compound  symmetry  system  theory  remark  result
Mg3TiRh4  R-3m  -  mBEEF  -  D(E) averaged from about 0.2 eV below to about 0.2 eV above E_F 0.395 states/eV per atom
PtSn4-type IrSn₄(010) slab  -  slab thickness = 11.5 Å  HSE06  -  D(E) averaged from about 0.2 eV below to about 0.2 eV above E_F 0.382 states/eV per atom
CoCu2Al  -  (11-20) film, about 8 Å thick, with Ti for the outermost Al  PBEsol  -  D(E) averaged from about 0.2 eV below to about 0.2 eV above E_F 0.713 states/eV per atom; near-E_F spin polarization -31.57 %; maximum spin magnetic moment on a single atom 0.969 Bohr magnetons
hexagonal LaPdSi  P6₃/mmc  -  PBEsol  -  D(E) averaged from about 0.2 eV below to about 0.2 eV above E_F 0.889 states/eV per atom; Voigt–Reuss–Hill shear modulus 29.85 GPa; VRH-averaged elastic modulus E 81.38 GPa; single-crystal elastic constant C11 159.8 GPa; single-crystal elastic constant C12 104.3 GPa; single-crystal elastic constant C13 69.50 GPa
orthorhombic La₂CuSn₆(010) slab  Amm2  slab thickness = 6.7 Å  HISS  doubtful  D(E) averaged from about 0.2 eV below to about 0.2 eV above E_F 0.336 states/eV per atom
tetragonal NbPd₂Al₃  P4/mmm  -  PBEsol  -  D(E) averaged from about 0.2 eV below to about 0.2 eV above E_F 0.334 states/eV per atom; Voigt–Reuss–Hill shear modulus 59.61 GPa; VRH-averaged elastic modulus E 159.6 GPa; single-crystal elastic constant C11 247.4 GPa; single-crystal elastic constant C12 103.4 GPa; single-crystal elastic constant C13 150.6 GPa
Nb6MoCr  I4/mmm  (100) surface, 9.0 Å film  PBEsol  -  D(E) averaged from about 0.2 eV below to about 0.2 eV above E_F 1.121 states/eV per atom
SrCa3Zn  Cm  (010) surface, 6.2 Å film  r2SCAN  -  D(E) averaged from about 0.2 eV below to about 0.2 eV above E_F 1.198 states/eV per atom